{"compound": "reaction CCHCHCHCH(C)O* + O* → CCHCCHCH(C)O* + OH* on the Ru(10-15) surface", "method": "r2SCAN+rVV10//rev-vdW-DF2", "remark": "not checked against measurements", "reaction energy (each species adsorbed separately) [eV]": 0.81}
{"compound": "*BH2F → *BHF + *H over Mo(111)", "method": "rev-vdW-DF2", "remark": "not checked against measurements", "reaction energy (each species adsorbed separately) [eV]": -0.14}